Computed values

compound & case & theory & remark & quadrupole coupling C_Q of ¹⁷O [MHz] \\
\hline
InGaZnO4 in a low-density amorphous state at 5.53 g/cm³ & O atom (bonded to 2 In and 1 Ga; 3.86 Å from the defect) at interstitial H (charge -1; as H on metal; nearest metals Zn at 1.6 Å, In at 2.0 Å, Zn at 3.2 Å, Zn at 3.3 Å and In at 3.7 Å) & HSE06 on r2SCAN geometries & such values missed their lab check; a learned potential made the glass; usually not the lowest form at this charge & 3.45 \\